Compound; Case; Method; Remark; ¹⁷O C_Q [MHz]
amorphous InGaZnO4 of low density (5.24 g/cm³); "O atom (bonded to 1 In, 1 Ga and 1 Zn; 3.27 Å from the defect) at interstitial H (charge +1; as a hydroxyl; nearest metals Ga at 2.4 Å, Zn at 2.7 Å, Zn at 2.9 Å, Zn at 2.9 Å and Ga at 3.1 Å)"; HSE06 on r2SCAN geometries; "such values missed their lab check; a learned potential made the glass"; 5.24